{"formula": "monoclinic HfO2", "sg": "P21/c", "case": "Lu on Hf's site next to Lu on Hf's site, charge -1, spin 1/2, about C1 symmetry, nucleus: Hf with 7 O at 2.05 to 2.21 Å, 2.1 Å from the atom with the most spin", "xc": "DD-PBE0 on HSE06 geometries", "remark": "this charge is never the stable one", "site spin magnetisation (Voronoi-cell integration) [electrons]": -0.015}
{"formula": "3C-SiC", "sg": "F-43m", "case": "N–C defect pair (N_C–C_Si), 3C polytype, charge 0, spin 1/2, about C3v symmetry, nucleus: C with 4 Si at 1.87 to 1.89 Å, 3.55 Å from the atom with the most spin, mean of 3 alike", "xc": "r²SCAN on HSE06 geometries", "site spin magnetisation (Voronoi-cell integration) [electrons]": 0.001}